Computed values

HSE06-D3(BJ)//r²SCAN+rVV10 with a ωB97M-V cluster correction gives the etch step (*Ge)2GeBr2 + Br(g) → (*Ge)GeBr3 + *Ge• (Br• breaking the Ge-Ge back bond; once the site has reacted with 1 Br2) on Ge(100)-(2×1) slab fully Br-capped at the dimers, one Br per dimer atom (surface area of 1.28 nm² per cell) (remark: r2SCAN+rVV10 missed its lab check on barriers; includes the strain of a crowded layer; its electronic state is in doubt; one ligand starts as a bridge to another atom; other bonds change too; semilocal DFT tends to lower or remove radicals' barriers) an activation barrier relative to the adsorbed state of 0.68 eV, a reverse activation barrier relative to an intermediate of 1.77 eV and an effective activation energy E_a,eff (largest uphill climb from any state to a later one) of 0.88 eV. r²SCAN+rVV10 predicts that the reaction S (adatom) + Si (top layer) → S (top layer) + Si (adatom) (an adatom's exchange into the top layer) on clean Si0.5Ge0.5(001)-2×1, strained to the lattice of Si (−2.0%) (2.36 nm² cell) (remark: not checked against measurements; its electronic state is in doubt; one random arrangement of the alloy) has a reaction barrier of 1.69 eV and a reverse activation energy of 1.19 eV.